DFT results

| formula | space group | functional | mean atomic volume [Å3/atom] |
|---|---|---|---|
| Ba3Zr2O7 | I4/mmm | r2SCAN | 16.1 |